crystal & symmetry & system & method & remark & result \\
\hline
WVO4 & Cmmm & spins ferromagnetic & DFT-PBEsol & doubtful: it includes the strain energy of another functional's geometry & formation energy -2.22 eV atom⁻¹ \\
Pb4C3Ge & Amm2 & -3% biaxial strain in the (010) plane & PET-MAD-S 1.6 (machine-learned potential) & - & total energy per atom referenced to zero strain 15.60 meV per atom; average in-plane stress (tensile positive) -3.850 GPa \\